## Sn3CdZnO8 (Cm)
HISS results
remark: doubtful: the cell and its end members may not have kept one structure
energy of mixing ΔE_mix (reference states: Cd2Sn3O8 and Zn2Sn3O8, both in space group C2/m): 9.398 meV atom⁻¹